First-principles data

* Au1 Ga1 Pd1 Pt1 (#99): r²SCAN DOS within ~0.2 eV of E_F 0.273 states/eV per atom, mean carrier speed at the Fermi energy 8.971 10⁵ m/s, Voigt–Reuss–Hill shear modulus 43.64 GPa, Hill Young's modulus E_H 121.1 GPa, c11 233.9 GPa, c12 144.8 GPa
* As1 C2 Ga1 V4 (#187): r2SCAN+rVV10 DOS within ~0.2 eV of E_F 0.533 states/eV per atom
* 1T-vanadium disulfide (#164), biaxial ε_∥ = -1%, (10-10) plane: SCAN+rVV10 DOS within ~0.2 eV of E_F 0.707 states/eV per atom, mean carrier speed at the Fermi energy 3.238 10⁵ m/s
* Cu1 F3 Tl1 (#221): GGA-PBEsol DOS within ~0.2 eV of E_F 0.354 states/eV per atom, spin polarization near E_F -3.57 %, max. atomic spin moment m_s 0.159 μ_B
* Ta2NbSiC4 (P3m1): r2SCAN+rVV10 DOS within ~0.2 eV of E_F 0.314 states/eV per atom
* Cs1 Cu2 Rb3 Sn2 (#6), biaxial ε_∥ = -0.5%, (010) plane: HSE DOS within ~0.2 eV of E_F 0.489 states/eV per atom
* Au1 In1 Ni2 Sn4 (#164), biaxial ε_∥ = -1%, (11-20) plane: HSE12 DOS within ~0.2 eV of E_F 0.322 states/eV per atom, energy relative to the unstrained structure 2.255 meV atom⁻¹, avg. in-plane stress (+ = tension) -1.724 GPa
* RuRh2Al3 (P-3m1): HSE DOS within ~0.2 eV of E_F 0.163 states/eV per atom
* Cu4 Fe1 Ni3 (#139), P = 15 GPa: HSE DOS within ~0.2 eV of E_F 0.357 states/eV per atom, spin polarization near E_F -40.51 %, max. atomic spin moment m_s 3.234 μ_B
* Cu1 P2 Ta6 (#189): HSE DOS within ~0.2 eV of E_F 0.551 states/eV per atom
* Pd4AuCuSn2 (Pmmm), -1.5% biaxial strain in the (001) plane: SOGGA11 DOS within ~0.2 eV of E_F 0.578 states/eV per atom, energy relative to the unstrained structure 3.585 meV atom⁻¹, avg. in-plane stress (+ = tension) -2.311 GPa
* Ru1 S4 Sr2 (#139): SCAN+rVV10 DOS within ~0.2 eV of E_F 0.627 states/eV per atom
* ordered Zr0.5Ti0.5Pd (#123), under biaxial strain of -1.5% in the (001) plane, other dimensions fixed: LAK DOS within ~0.2 eV of E_F 0.818 states/eV per atom, mean carrier speed at the Fermi energy 4.134 10⁵ m/s, energy relative to the unstrained structure 7.582 meV atom⁻¹, avg. in-plane stress (+ = tension) -4.696 GPa
* Ca1 F6 W1 (#225): PBEsol+SOC DOS within ~0.2 eV of E_F 1.294 states/eV per atom
* Al5 Ni4 Ti1 (#123), under biaxial strain of +2% in the (001) plane, other dimensions fixed: LDA DOS within ~0.2 eV of E_F 0.519 states/eV per atom
* Au1 Pd1 Sn1 (#160): GGA-PBEsol DOS within ~0.2 eV of E_F 0.399 states/eV per atom, mean carrier speed at the Fermi energy 8.903 10⁵ m/s
* Ta2 Te3 (#12), biaxial ε_∥ = -0.5%, (001) plane: r2SCAN+D3(BJ) DOS within ~0.2 eV of E_F 0.349 states/eV per atom, energy relative to the unstrained structure 0.522 meV atom⁻¹, avg. in-plane stress (+ = tension) -0.519 GPa
* As1 P3 (#160): LDA DOS within ~0.2 eV of E_F 0.195 states/eV per atom, mean carrier speed at the Fermi energy 6.597 10⁵ m/s
* Nb2Mo5 (I4/mmm): GGA-PBEsol DOS within ~0.2 eV of E_F 0.535 states/eV per atom
* Ga2 La1 Pt1 (#65), under biaxial strain of -4.5% in the (010) plane, other dimensions fixed: GGA-PBEsol DOS within ~0.2 eV of E_F 0.552 states/eV per atom, energy relative to the unstrained structure 68.53 meV atom⁻¹, avg. in-plane stress (+ = tension) -12.74 GPa
* AgGaTe2 (silver gallium telluride) (#156): MS2 DOS within ~0.2 eV of E_F 0.390 states/eV per atom, mean carrier speed at the Fermi energy 4.785 10⁵ m/s
* Hf2 Mo3 Nb1 (#166): GGA-PBEsol DOS within ~0.2 eV of E_F 0.595 states/eV per atom, Voigt–Reuss–Hill shear modulus 69.17 GPa, Hill Young's modulus E_H 185.6 GPa, c11 298.3 GPa, c12 156.0 GPa, c13 139.8 GPa
* Au2 Ba1 Si1 (#194): TM (remark: doubtful: the average over energy may be far from the value at the Fermi level itself, and can even change the other way) DOS within ~0.2 eV of E_F 0.439 states/eV per atom
* Al1 Cu3 Pt2 Ta1 Ti1 (#25), biaxial ε_∥ = -3%, (001) plane: OFR2 DOS within ~0.2 eV of E_F 0.627 states/eV per atom
* A15 V3Pd (Pm-3n), +2.25% shear strain between [001] and [110]: r²SCAN DOS within ~0.2 eV of E_F 1.498 states/eV per atom, energy relative to the unstrained structure 1.461 meV atom⁻¹, shear stress σ_s 1.560 GPa
* NiAs-type TiSe (P63/mmc): r2SCAN+SOC DOS within ~0.2 eV of E_F 0.619 states/eV per atom, mean carrier speed at the Fermi energy 2.364 10⁵ m/s
* Cu4 Ni3 Ru1 (#35), [010]–[100] shear strain: +1.12%: GGA-PBEsol DOS within ~0.2 eV of E_F 1.214 states/eV per atom, spin polarization near E_F -28.29 %, max. atomic spin moment m_s 0.324 μ_B, energy relative to the unstrained structure 0.565 meV atom⁻¹, shear stress σ_s 1.425 GPa
* L10 VIr (P4/mmm): GAM DOS within ~0.2 eV of E_F 1.099 states/eV per atom, mean carrier speed at the Fermi energy 4.236 10⁵ m/s, Voigt–Reuss–Hill shear modulus 142.5 GPa, Hill Young's modulus E_H 361.0 GPa, c11 515.8 GPa, c12 61.01 GPa
* Ir3Si2 (P-3m1), +2% biaxial strain in the (0001) plane: vdW-DF3-opt1 DOS within ~0.2 eV of E_F 0.207 states/eV per atom, energy relative to the unstrained structure 11.14 meV atom⁻¹, avg. in-plane stress (+ = tension) 6.433 GPa
* Co5PtNi2 (I4/mmm): AM05 DOS within ~0.2 eV of E_F 1.136 states/eV per atom, spin polarization near E_F -72.38 %, max. atomic spin moment m_s 1.682 μ_B
* Ta2Si (I4/mcm), +2.4% uniaxial strain along [110]: r2SCAN+SOC DOS within ~0.2 eV of E_F 0.418 states/eV per atom, energy relative to the unstrained structure 9.623 meV atom⁻¹, tension-positive uniaxial stress 7.883 GPa
* Ca1 S1 Sc1 Se1 (#160): GGA-PBEsol DOS within ~0.2 eV of E_F 0.431 states/eV per atom, mean carrier speed at the Fermi energy 4.939 10⁵ m/s